{"compound": "H interstitial in an W(110)/amorphous HfO2/W(110) stack", "system": "d = 1.6 Å from the electrode's outermost plane, interface 1, 8.8×10¹³ cm^-2", "method": "DFT (PBEsol)", "remark": "one site in one model; not checked against measurements", "formation energy at the electrode's Fermi level (against H2 molecules) [eV]": -0.81}